Computed values

We ran r2SCAN+rVV10 on MgSnGeCl6 [P42nm] and found that its nearest-neighbour bond length d(Mg–Cl) is 2.49 Å, its nearest-neighbour bond length d(Ge–Cl) is 2.58 Å and its nearest-neighbour bond length d(Sn–Cl) is 2.79 Å.

We ran r2SCAN+rVV10 on C₁₂H₁₆O₇ [No. 2] and found that its nearest-neighbour bond length d(C–H) is 1.09 Å and its nearest-neighbour bond length d(C–O) is 1.21 Å.